First-principles data

| Formula | Symmetry | Case | Theory | Remark | Result |
|---|---|---|---|---|---|
| amorphous In-Zn oxide (In:Zn = 5:1) | - | O atom (bonded to 3 In and 1 Zn; 2.97 Å from the defect) at an O vacancy (charge +2; the missing O was bonded to 4 In; nearest metals In at 2.2 Å, In at 2.2 Å, In at 2.4 Å, In at 2.4 Å and In at 3.0 Å) | r²SCAN | such values missed their lab check; a learned potential made the glass | electric quadrupole coupling constant C_Q of the O-17 nucleus 4.01 MHz; quadrupolar asymmetry parameter ηQ 0.63 |
| TaCl5 adsorbed on Si-terminated TaSi2(10-12) precovered with 6.5 CH3 per nm² | - | 1.53 nm² cell | rev-vdW-DF2 | this method missed its lab check on clean surfaces; the surface itself rearranges | energy of adsorption (negative = exothermic) -0.61 eV |
| the aqueous cleavage of the Al-O bond of AlCl2(H2O)-OAl(OH)2(H2O) (a cluster model of Al2O3) by HF2⁻ | - | 3 further explicit waters, etchant at 1 mol/L, a path on which the metal first binds the new group | B3LYP-D4/C-PCM | this method missed its lab check; the metal has fewer neighbors than in many solids, so may react far more easily than its film; the metal may hold too few waters; ωB97M-V's barriers on metals are below measured ones; forms with a further bridge, which can be much lower, were left out | free-energy increase ΔG at 25 °C between the two states identified by ωB97M-V as setting the barrier 21.0 kJ mol⁻¹ |
| a 3-layer stack of α-In2Se3-type In2S3 (fourfold side down) in AbBcA BaAcB AbBcA stacking | - | sites lettered from the bottom, anions in capitals | rev-vdW-DF2 | not checked against measurements | lattice constant (fixed at the monolayer value) 3.891 Å |
| W | Im-3m | dissolved Ir | RPBE on r²SCAN geometries | the same calculation in r2SCAN missed its lab check on differences between solutes | activation energy for vacancy-mediated diffusion at equilibrium, referenced to the most stable site 4.15 eV |
| H diffusion along the coincidence interface of Cu(111) with Si-terminated 3C-SiC(111) | - | matched at 13:9 surface cells, rotated by 13.9°, SiC strained by -1.4% and -1.4% | r²SCAN | this method missed its lab check; an idealized interface | activation energy for diffusion along [-101] (including any defect formation energy) 0.39 eV; activation energy for diffusion along [1-21] (including any defect formation energy) 0.39 eV; activation energy in the easiest direction minus the bulk value 0.03 eV; activation enthalpy of s·δ·Dgb relative to volume diffusion, lowest-energy direction -0.12 eV |
| a-InGaZnO4 model prepared by cooling at 3 K/ps | - | O atom (neighbours Ga at 1.83 Å (which has 4 O), Zn at 1.98 Å (5 O), Zn at 2.02 Å (4 O), In at 2.24 Å (6 O); 2.24 Å from the defect) at an O vacancy (charge +2; the missing O was bonded to 2 Ga and 2 Zn; nearest metals Ga at 2.1 Å, Zn at 2.2 Å, Zn at 2.3 Å, Ga at 2.4 Å and In at 3.4 Å), convolved with a 1 eV broadening function, energies calibrated on the observed peak of ZnO | r²SCAN with half a core hole | such values missed their lab check; a learned potential made the glass | O K-edge absorption onset at a cross section of 0.25 Mb 531.90 eV; spectral centroid Ec of the oxygen K-edge absorption in the range 528 to 548 eV 539.43 eV; energy of the 1st of 2 peaks in the oxygen K-edge X-ray absorption spectrum 534.6 eV; energy position of oxygen K-edge XANES peak 2 of 2 540.9 eV |
| bilayer of GaSe-type Ga2SSe (S-Ga-Ga-Se from the bottom) on GaSe in AbbA BaaB stacking | - | stacking order: bottom → top, anions: uppercase, in-plane lattices: strained to match | rev-vdW-DF2 | not checked against measurements | potential step ΔV (upper minus lower vacuum) 235.5 mV; rigid-layer shear (C) mode frequency 13.1 cm⁻¹; layer-breathing phonon frequency with the layers treated as rigid 26.8 cm⁻¹ |